Calculated properties

gaseous ZnCl(dmae), name: chloro(2-dimethylaminoethoxo)zinc by G0W0@ωB97X-D3(BJ)//ωB97X-D3(BJ) (remark: not checked against measurements) → binding energy of occupied level 14, counted from the highest, with levels of like energy grouped 16.4 eV, binding energy of occupied level 15, counted from the highest, with levels of like energy grouped 16.7 eV, binding energy of occupied level 16, counted from the highest, with levels of like energy grouped 16.9 eV, binding energy of occupied level 17, counted from the highest, with levels of like energy grouped 17.1 eV, binding energy of occupied level 18, counted from the highest, with levels of like energy grouped 17.6 eV, binding energy of occupied level 19, counted from the highest, with levels of like energy grouped 19.9 eV
the gas-phase dissociative ionization e⁻ + GaF3(NHMe2) → GaF2(NHMe2) + F⁺ + 2 e⁻ by CCSD(T)//ωB97X-D3(BJ) (remark: not checked against measurements) → thermodynamic threshold energy at 0 K 23.15 eV
MgZn7Se8 in F-43m, interstitial As, an ordered alloy by r²SCAN with HSE06 band edges (remark: a lower state may be missing; a further charge may be stable) → lowest value of q among the stable charge states -1 e
BN in F-43m, recoiling B atom, bonded to 4 N, 184-atom cell at 0 K, kicked about 3° off [110], 38° from pointing at a bonded neighbour, on a line that passes 0.1 Å from the B atom 2.5 Å ahead, one trajectory after a recoil of 27.1 eV by DFT-r2SCAN (remark: not checked against measurements) → stored energy E_stored of the displacement damage after structural relaxation 14.17 eV
N2H4(ads) → NH2NH(ads) + H(ads) on Ru(0001) at a C2H5 precoverage of 5.9 nm⁻², 1.02 nm² cell by harmonic transition-state theory on r²SCAN+rVV10//rev-vdW-DF2 (remark: the same calculation in rev-vdW-DF2 missed its lab check on clean surfaces' barriers; any barrier to entering the layer is left out) → log10 of the reactive sticking probability at 300 °C, assuming no blocking by the layer -2.7
zero-bias junction of FE Hf0.5Zr0.5O2(001) (Pca2_1) with Ti-terminated TiN(111) on both sides, 8 cation planes thick, ordered alloy, rock-salt TiN strained to fit the film, single domain, polarization counted from cubic fluorite, with Al in place of all the outermost cations and 1/2 O removed for each outermost cation at its top interface, polarized toward the top interface, planes counted from the interface that the polarization points away from by r²SCAN+rVV10 (remark: not checked against measurements; an interface reacted) → average cation charge from Bader analysis in cation layer 1 2.19 e, average cation charge from Bader analysis in cation layer 2 2.67 e, average cation charge from Bader analysis in cation layer 3 2.67 e, average cation charge from Bader analysis in cation layer 4 2.67 e, average cation charge from Bader analysis in cation layer 5 2.67 e, average cation charge from Bader analysis in cation layer 6 2.67 e
amorphous indium zinc oxide with an atomic In:Zn ratio of 1:1, In atom (bonded to 6 O; 3.76 Å from the defect) at an O vacancy (charge +2; the missing O was bonded to 2 In and 2 Zn; nearest metals Zn at 2.4 Å, In at 2.5 Å, Zn at 2.7 Å, In at 2.8 Å and Zn at 2.9 Å) by LAK on r²SCAN geometries (remark: such values missed their lab check, which had only other elements; a learned potential made the glass; the sign means little, as η is near 1) → QCC C_Q for In-115 -180 MHz
CuAu-ordered GaAlAs2 in P-4m2, Re on Al's site, an ordered alloy, with the pure elements as reservoirs by DFT-HSE06 (remark: a hybrid suits this metal reservoir poorly; not checked against measurements) → E_form (E_F at midgap) 3.65 eV, lowest-formation-energy charge state at midgap 0.00 e, defect formation energy ΔH_D,q (q = +2, E_F = E_V) 3.08 eV, defect formation energy ΔH_D,q (q = +1, E_F = E_V) 3.10 eV, defect formation energy ΔH_D,q (q = 0, E_F = E_V) 3.65 eV, defect formation energy ΔH_D,q (q = -1, E_F = E_V) 5.41 eV